First-principles data

cubic Ba2 O6 Sc1 Ti1 (Fm-3m, no. 225), neutral interstitial hydrogen atom, 30-atom supercell
functional: optPBE-vdW
density of states within about 0.4 eV of the Fermi level: 0.575 states/eV per atom
net spin moment of the cell: 0.000 μB
largest spin moment on one atom: 0.001 μB